Computed values

polar o-HfO2 co-doped on the cation sublattice with Sc (3.12%) and P (3.12%), stress-free, one quasi-random Hf30ScPO64 cell, single domain, axis 1 the long one and 3 along the polarization as counted from fluorite by DFT (PBEsol) (remark: not checked against measurements) -> elastic constant C44 84 GPa, elastic constant C55 79 GPa, elastic constant C66 117 GPa
clean (100) surface of cubic TaN after uptake of 15.6 H atoms/nm², 0.77 nm² cell by r2SCAN+rVV10 (remark: a rebuilt layer, which a real surface needn't reach; r2SCAN+rVV10's magnetism here may be an artefact; the slab may be too thin; the starting surface has a lower form) -> mean Bader charge (added H bonded to 2 Ta) -0.48 e, mean H-Ta bond length (added H bonded to 2 Ta) 1.936 Å
the reactant complex of the gas-phase abstraction Co(tmeda)Cl2 + OH → Co(CH3N(CH2)CH2CH2N(CH3)CH3)Cl2 + H2O, triplet; tmeda: tetramethylethylenediamine by PBE0-D3(BJ)//ωB97X-D3(BJ) (remark: not checked against measurements; spin-contaminated) -> enthalpy at 298 K relative to the separated reactants -120.5 kJ/mol
amorphous Ga-Zn-O with Ga:Zn = 1:5, O atom (neighbours Ga at 1.87 Å (which has 4 O), Zn at 1.96 Å (4 O), Zn at 1.99 Å (4 O), Ga at 2.21 Å (5 O)), defect-free, quenched sample 6, 1 eV broadening, energy scale calibrated to ZnO's measured peak by r2SCAN with a full core hole (remark: not checked against measurements; a learned potential made the glass) -> peak cross-section of the O K-edge absorption (1st of 3 peaks) 1.10 Mb, peak cross-section of the O K-edge absorption (2nd of 3 peaks) 0.62 Mb, peak cross-section of the O K-edge absorption (3rd of 3 peaks) 0.38 Mb
the reaction TiCpCl3* → TiCpCl2* + Cl* on Si-terminated C54-TiSi2(111) precovered with 5.1 I per nm², 1.36 nm² cell by rev-vdW-DF2 -> Ti-Cl distance in the transition state (breaking bond) 3.19 Å, magnitude of the transition state's imaginary frequency (rigid slab) 37 cm-1, net Bader charge on the adsorbate in the transition state -0.28 e, zero-point correction to the forward barrier -0.01 eV
gas-phase insertion Pt(MeCp)(CH3)3 + SiHCl → Pt(SiHClCH3)(MeCp)(CH3)2 by ωB97M-V//ωB97X-D3(BJ) (remark: this method missed its lab check on transition metals' reaction enthalpies) -> reaction enthalpy at 298 K -332.4 kJ/mol, Gibbs energy of reaction at 100 °C and 1 bar -263.5 kJ/mol, Gibbs energy of reaction at 200 °C and 1 bar -245.0 kJ/mol, Gibbs energy of reaction at 300 °C and 1 bar -226.7 kJ/mol, Gibbs energy of reaction at 400 °C and 1 bar -208.6 kJ/mol
gaseous ZnMe(GeH3), name: (germyl)(methyl)zinc by binary-encounter-Bethe (BEB) theory on G0W0 levels//ωB97X-D3(BJ) (remark: not checked against measurements) -> total electron-impact ionization cross section at 70 eV 11.4 Å², total electron-impact ionization cross section at 100 eV 10.9 Å², total electron-impact ionization cross section at 200 eV 8.72 Å², total electron-impact ionization cross section at 500 eV 5.34 Å², total electron-impact ionization cross section at 1000 eV 3.34 Å²
reaction Si3H8* → SiH3SiH2SiH2* + H* on Si-terminated PtSi(011) (axes b < a < c) precovered with 4.4 PF3 per nm², 1.58 nm² cell by harmonic transition-state theory on RPBE//rev-vdW-DF2 (remark: the layer has a lower arrangement that the search missed; the search may have missed a lower arrangement of the layer; the saddle is mainly another motion than the bond's breaking; the reactant is unbound in this method, so this means little) -> log10 of the forward rate constant in s⁻¹ (200 °C) 2.1, log10 of the forward rate constant in s⁻¹ (300 °C) 3.6, log10 of the forward rate constant in s⁻¹ (400 °C) 4.7